First-principles data

| crystal | system | functional | remark | result |
|---|---|---|---|---|
| gaseous c-C4H8 | name: cyclobutane | ωB97M-V without VV10//ωB97X-D3(BJ) | - | dipole moment 0.00 D; mean static electronic polarizability 7.18 Å³ |
| R3m InGaZnO₄ with 11.1% of the Ga atoms replaced by Hf (1.4×10²¹ cm⁻³) | host crystal with unmixed Ga and Zn layers at its undoped r2SCAN lattice constants, regularly spaced neutral dopants, without spin-orbit effects | LAK on r2SCAN geometries | not checked against measurements | dopant scattering potential for electrons (rms matrix element times cell volume, between states 0.73 Å⁻¹ apart and 1.51 eV from the band edge) 40 eV Å³ |
| thermal ALD of Rh on Rh(111) from Rh(acac)(CO)2, then AlH3(N(CH3)3) | doses: 10 Pa for 2 s then 100 Pa for 10 s, with 5 s purges, acac: acetylacetonate | a mean-field microkinetic model on optB88-vdW//rev-vdW-DF2 (worse than guessing on published processes) | this model missed its lab check; the model has no sink for the precursor's carbon, so any that stays limits growth; saturation is unsure, as dense layers rebuild the surface; unlimited, CVD-like growth from an endless supply of gas, off the film's composition, with solid C favoured; the co-reactant alone keeps depositing its own metal | net Rh growth per cycle (200 °C) 0.20 atoms/nm²; net Rh growth per cycle (300 °C) 23 atoms/nm²; net Rh growth per cycle (400 °C) 510 atoms/nm² |
| clean ruthenium (0001) surface | reaction HfCpCl3 → C5H4Cl3Hf* + H* (by C-H scission; HfCpCl3 = trichloro(cyclopentadienyl)hafnium) at a full inhibitor layer of acetic acid (bound by AcOH → C2H3O2* + ½ H2; 7.6 per nm²), less one molecule per cell,, 1.57 nm² surface unit cell | rev-vdW-DF2//r2SCAN+rVV10 | not checked against measurements | transition-state energy (relative to the separated reactants) 1.39 eV; activation barrier (from the adsorbed state) 1.73 eV; shift of the transition-state energy by the inhibitor (inhibited less uninhibited surface, each at its best site) 3.37 eV; reaction energy (from the separated reactants to the adsorbed products) 1.16 eV |